Computed values

[dielectric-dependent range-separated hybrid r²SCAN] interstitial Ni inside the layer in free-standing monolayer 2H-MoTe2 (remark: such values missed their lab check): ε(0/+) − Ev = 0.21 eV, Ec − ε(0/+) = 1.69 eV, position of the +1/0 defect transition level relative to E_vac = -5.19 eV, ε(-/0) − Ev = 1.62 eV, Ec − ε(-/0) = 0.28 eV, position of the 0/-1 defect transition level relative to E_vac = -3.78 eV
[transition-state theory on ωB97M-V//PBE0-D3(BJ)] gas-phase reaction Al(OiPr)3 → AlH(OiPr)2 + Me2CO (remark: not checked against measurements; the saddle lies below the separated products): common logarithm of the unimolecular rate coefficient in the high-pressure limit (s⁻¹), 200 °C = -1.8, common logarithm of the unimolecular rate coefficient in the high-pressure limit (s⁻¹), 300 °C = 1.1, common logarithm of the unimolecular rate coefficient in the high-pressure limit (s⁻¹), 400 °C = 3.1
[PBE0-D3(BJ)/SMD//B3LYP-D4] the aqueous cleavage of the Si-O bond of Si(OH)2F-OSiH3 (a cluster model of SiO2) by acetic acid, 3 further explicit waters, etchant at 1 mol/L, associative path (remark: this method missed its lab check): activation free energy at 25 °C (largest rise from the reactants or any earlier minimum) = 79.8 kJ/mol, log10(k_Eyring/s⁻¹) per bond at 25 °C with 1 mol/L etchant = -1.2
[r²SCAN] low-density amorphous InGaZnO4 (4.75 g/cm³), O atom (bonded to 2 Ga and 1 Zn; 3.48 Å from the defect) at interstitial H (charge +1; as a hydroxyl; nearest metals Zn at 2.5 Å, In at 2.6 Å, Ga at 2.6 Å, Zn at 2.6 Å and Zn at 2.8 Å) (remark: not checked against measurements; a learned potential made the glass; includes a lasting rearrangement of the glass; without the cell's charged background, about 0.2 eV higher per unit of positive charge; with the core hole its sign may differ): ΔEB(O 1s, initial state) with respect to the pristine-film O average = 0.12 eV, defect-induced initial-state shift in the O 1s binding energy of the same atom = -0.14 eV
[r²SCAN] •Si≡C_3 centre near the polar-face 4H-SiC/SiO2 interface, 0.8 Å into the 4H-SiC from interface 1, the Si face, (0001), of 4H-SiC against SiO2, total charge 0, reaction: Si-H + HCl → Si-Cl + H2 (remark: one path at one site in one model; not checked against measurements): EIS − [E(neutral passivated site) + E(HCl, gas)] = 0.44 eV, saddle-point energy measured from the neutral passivated site and a gas-phase HCl molecule at infinite separation = 1.86 eV, final-state energy relative to the isolated neutral passivated site and gas-phase HCl = 0.64 eV, ΔE(∞), reactants and products each at infinite separation = 0.57 eV
[transition-state theory on r²SCAN-D4//PBE0-D3(BJ)] gas-phase reaction SnMe3(tBu) → SnHMe3 + Me2C=CH2 (remark: not checked against measurements): common logarithm of the unimolecular rate coefficient in the high-pressure limit (s⁻¹), 200 °C = -20.5, common logarithm of the unimolecular rate coefficient in the high-pressure limit (s⁻¹), 300 °C = -14.5, common logarithm of the unimolecular rate coefficient in the high-pressure limit (s⁻¹), 400 °C = -10.3
[PBEsol ΔSCF on HSE06 geometries] Si3N4 with an overlayer of SiO2 (model 2), Si atom (bonded to 3 N at 1.71 to 1.75 Å and 1 Si at 2.33 Å; 0.0 Å from the defect's centre; 5.4 Å into the amorphous Si3N4 from the interface) at a Si dangling bond (backed by three N) (charge -1; 5.4 Å into the amorphous Si3N4 from the interface) in a stack (remark: atoms' shifts narrowly missed their lab check; one small model of the interface; the defect has rebonded away from its first site; the frozen core made Si's shifts 12% too large in test molecules; not converged with the cell's size): Si 2p chemical shift from the average binding energy in the bulk-like region of the amorphous Si3N4 in the absence of the defect = -1.08 eV, initial-state term of the Si 2p XPS chemical shift, measured from the mean peak position within the amorphous Si3N4 layer of the model without the defect = -0.95 eV
[r²SCAN+rVV10] SiO2(101) (α-cristobalite) with a surface hydroxyl density of 4.9 nm⁻² in the form of single silanols, etch step (*O)2SiF2 + HF(g) → (*O)SiF3 + *OH (HF breaking the Si-O back bond, with a neighbouring group of the surface as the proton's relay; once the site has reacted with 1 HF), 1.63 nm² slab cell (remark: not checked against measurements): adsorption energy before reaction (negative if bound) = -0.63 eV, reaction energy from the separated reactants to the product = -0.48 eV
[PBE0-D3(BJ)//ωB97X-D3(BJ)] gas-phase dissociative ionization e⁻ + MoCpF2 → MoCpF⁺ + F + 2 e⁻ (remark: not checked against measurements; a ground state's spin is unsure): thermochemical threshold Eth(0 K) = 11.32 eV
[HSE06 on r²SCAN geometries] rearranged form of bare β-Si3N4(0001), recoil ejection of N from the surface, kick 25° from the outward normal at a random open azimuth to the N atom, which has 2 N-Si bonds to the surface and is outermost, 1.50 nm² cell at 0 K (remark: not checked against measurements): vertical dissociation energy for removing a neutral nitrogen atom at fixed geometry = 7.47 eV
[ωB97M-V//ωB97X-D3(BJ)] gas-phase dissociation AlMeBr2⁺ → AlBr2 + CH3⁺ (remark: not checked against measurements): fragmentation energy at 0 K = 3.31 eV
[harmonic transition-state theory on RPBE//rev-vdW-DF2] the reaction CCHCHCHC* → CHCHCHC* + C* on Si/Ti-terminated C54-TiSi2(131) (axes a < b < c) (remark: the surface itself rearranges): log10 kb (s⁻¹ per site, unit coverages) at 300 °C = 0.0